## ilmenite-type CdSnO₃, wavelength: 355, thickness: 2000, diameter: 80, bias: 5, gap: HSE06, bands: semilocal, shift: -0.7
HSE06, with r2SCAN's spin-orbit correction and a shift set by hand results
remark: with an input set by hand
theoretical bandgap of the photodiode absorber: 2.26 eV